Within LAK on r2SCAN geometries, an O atom (bonded to 2 In and 2 Ga; 2.59 Å from the defect) at an O vacancy (charge +2; the missing O was bonded to 1 In and 2 Ga; nearest metals Ga at 2.2 Å, Ga at 2.3 Å, In at 2.5 Å, Ga at 2.8 Å and Ga at 3.6 Å) in amorphous oxide of In and Ga in the atomic ratio 1:1 (remark: such values missed their lab check; a learned potential made the glass) is found to have a quadrupole coupling C_Q of ¹⁷O of -2.56 MHz.